## InGaZnO4 (space group R3m) doped with 1.4×10²¹ cm⁻³ V on 11.1% of the Zn sites, Ga and Zn on separate crystal planes, periodically arranged neutral dopants, cell fixed to the undoped r2SCAN one, spin-orbit interaction omitted
LAK on r2SCAN geometries results
remark: not checked against measurements; one dopant per cell can't show mixed charge states
number of free electrons per dopant: 1